Simulation summary

| compound | space group | case | method | result | lab value |
|---|---|---|---|---|---|
| rutile SnO2 | P42/mnm | +1.5% biaxial strain in the (001) plane | PBEsol | mean electron mass 0.18 electron masses | unstrained SnO2 (P42/mnm): electron mass = 0.3 m_e (density-of-states) |
| In3BP4 | P-43m | - | PET-OMAD-S (machine-learned potential) | volume 21.2 Å³ per atom | - |